DFT results

- Mn4AlC2As (#187): DFT (LDA) average DOS within approximately ±0.2 eV of the Fermi level 0.638 states/eV per atom, spin polarization P close to the Fermi level -16.31 %, max. atomic spin moment m_s 1.942 μB